Simulation summary

HSE06 run on Mn7Ge in Fm-3m finished: density of states within about 0.2 eV of the Fermi level = 0.405 states/eV per atom, spin polarisation near the Fermi level = -22.50 %, largest spin moment on one atom = 4.052 μB
HSE06 run on Sr2RhCdN in P4/mmm, +2% uniaxial strain along [001] finished: density of states within about 0.2 eV of the Fermi level = 0.263 states/eV per atom